Task: estimate the PBEsol on r2SCAN geometries result for an extra Ir atom in amorphous SiBCN with 8% H (mean over cells' lowest sites) (remark: not checked against measurements; the glass is a bond-switching model; the guest binds to a flaw of the glass in some cells; an electronic state is unsure; a charge between them is left out, as it didn't stay on the guest).
Answer: (+/−) charge transition level above the VBM 0.89 eV

Task: estimate the DD-RSH-CAM result for a lithium-on-indium substitution in AlInP2 (P-4m2, No. 115) (remark: may be too deep).
Answer: (0/−) charge transition level above the VBM 0.38 eV, (0/−) charge transition level below the CBM 2.00 eV, (−/2−) charge transition level above the VBM 0.70 eV and (−/2−) charge transition level below the CBM 1.67 eV